At the PBEsol on r2SCAN+rVV10 geometries level, a free-standing α-Al2O3(10-10) slab (corundum, R-3c) with 12 cation layers (indexed on a 4.8 × 4.8 × 13.0 Å cell, with 3 H2O taken up on each face per 62 Å² cell) (remark: not checked against measurements) shows an energy above the bulk α polymorph (corundum, R-3c) plus free H2O at 0 K of 117.6 meV per cation.
At the DD-PBE0 on HSE06 geometries level, substitutional Cr on the Hf site in monoclinic HfO2 (space group P21/c) (charge -1, spin 3/2, about C1 symmetry, nucleus: O with 1 Cr at 2.09 Å and 3 Hf at 2.13 to 2.24 Å, 2.09 Å from the atom with the most spin) shows an isotropic part of the ¹⁷O hyperfine tensor of 2.22 MHz, a ¹⁷O anisotropic HFCC A_aniso (A∥ = A_iso + 2A_aniso) of 0.77 MHz, a quadrupolar coupling constant χ of oxygen-17 of -1.77 MHz and an atomic spin population (Voronoi partitioning) of 0.008 electrons.
At the detailed balance with unit sticking on RPBE//rev-vdW-DF2 level, CH3CHNCH3 on the Ni/Si-terminated (111) surface of NiSi (remark: the same calculation in rev-vdW-DF2 missed its lab check on binding energies) shows a log10 k_des(200 °C) in s⁻¹ of 8.2, a log10 k_des(300 °C) in s⁻¹ of 10.0 and a log10 k_des(400 °C) in s⁻¹ of 11.2.
At the r2SCAN level, an O atom (bonded to 2 In, 1 Ga and 1 Zn; 3.65 Å from the defect) at an O vacancy holding one H (charge +1; as H on metal; the missing O was bonded to 1 Ga and 3 Zn; nearest metals Ga at 1.8 Å, Zn at 1.9 Å, Zn at 2.9 Å, Zn at 3.1 Å and Ga at 3.3 Å) in InGaZnO4 quenched into the amorphous state at 3 K ps⁻¹ (remark: not checked against measurements; a learned potential made the glass; includes a lasting rearrangement of the glass; without the cell's charged background, about 0.2 eV higher per unit of positive charge; with the core hole its sign may differ) shows an initial-state contribution to the O 1s binding energy shift from the average over O atoms in the defect-free film of -0.13 eV and an O 1s BE shift (initial state only, same atom, defective minus pristine) of 0.11 eV.
At the HSE06-D3(BJ)//r2SCAN+rVV10 level, the etch step (*Si)2(*SiH)SiH + HCl(g) → (*Si)2SiHCl + *SiH2 (HCl breaking the Si-Si dimer bond; biaxially strained by -2%) on Si(100)-(2×1):H with one H per dimer atom (1.14 nm² cell) (remark: its k-points omit Γ, so the gap may be too wide) shows a calculated thin-slab energy gap before the reaction step, taking surface states into account of 2.11 eV, a highest occupied orbital energy of the initial slab on the absolute vacuum scale of -5.29 eV, a position of the slab's lowest empty level prior to reaction, with the vacuum level set to zero of -3.18 eV, a calculated electronic band gap of the thin slab in the transition structure, with surface states included of 2.04 eV and a calculated energy gap Eg of the thin slab with its surface states after reaction, before product desorption of 2.10 eV.
At the r2SCAN level, one additional Al atom in an H-free amorphous SiOC network with 9% C (charge 0, mean over cells) (remark: not checked against measurements; the glass is a bond-switching model; charge or spin leaves the guest in some cells) shows an Em (10 Å, from lowest-energy site) of 3.20 eV.
According to r2SCAN+rVV10, an O atom (in BCl3HHfO2; bonded to B and Hf; accepting an H bond from O) of the adsorbed product of the step B-O-H* + HfCl4 → B-O-HfCl3* + HCl (earlier: BCl3 binds at O-H and loses Cl as HCl, then H2O replaces the grafted group's Cl with OH, releasing HCl (twice)) on α-cristobalite SiO2(101) with 4.9 single silanols per nm² (coverage 0.61 per nm²) (remark: the product may have lower forms) has an O-B bond distance of 1.35 Å, an O-Hf bond distance of 2.05 Å, a d(H···A) of the H-bond accepted from O of 1.78 Å and a height along the surface normal, measured from the adsorbate-free slab's topmost heavy atom of 1.1 Å.
According to RPBE on rescaled r2SCAN geometries, an excess oxygen atom in a-Al60Ti40 (in one cell, at the most stable site, with nearby atoms Ti 1.95, Ti 1.95, Ti 1.98, Ti 2.16, Ti 2.19 Å away, without zero-point energy) (remark: not checked against measurements; a learned potential made the glass) has an absorption energy per atom at the most stable site relative to triplet-state O2 gas of -4.13 eV.
At the LDA level, wurtzite AlN containing 33.3 at.% lutetium relative to total cations ((0001) film at 0% biaxial strain, one quasi-random Al32Lu16N48 cell) (remark: not checked against measurements) shows a c-axis longitudinal speed of sound under open-circuit conditions of 6.48 km/s.
According to scalar-relativistic r2SCAN, an isolated pair of neutral He and Se atoms (lowest electronic state found, the interaction energy over the bare nuclei's repulsion) (remark: not checked against measurements) has a φ(r = 2.2 Å) of 0.000858, a φ(r = 2.4 Å) of 0.000480, a φ(r = 2.6 Å) of 0.000263 and a φ(r = 2.8 Å) of 0.000141.
According to PBEsol on rescaled r2SCAN geometries, an isolated 2.19 nm thick (100) slab of Al1 Pt1 (space group P213) (18 atomic layers, both faces Al/Pt-terminated and cut 0.92 Å above the next Al/Pt layer) has a density of states at the Fermi level of 0.146 states/(eV atom).
At the RPBE level, self-diffusion of Ru along the hcp-Ru (20-21)/[1-210] symmetric tilt GB (remark: the same calculation in r2SCAN missed its lab check) shows an activation energy for diffusion along [1-210] (including any defect formation energy) of 2.77 eV and an activation energy for diffusion along [10-1-4] (including any defect formation energy) of 3.95 eV.